Computed values

Compound & Symmetry & System & Theory & Volume [Å³/atom] \\
\hline
Nb2RuB2 & P4/mnc, tetragonal & - & PBEsol & 11.7 \\
K3In2Te4 & P1, triclinic & - & r²SCAN+rVV10 & 39.7 \\
Ag2CdSnSe4 & I-4, tetragonal & - & r²SCAN+rVV10 & 27.6 \\
MnAl3 & P-1, triclinic & nonmagnetic calculation & r2SCAN & 14.4 \\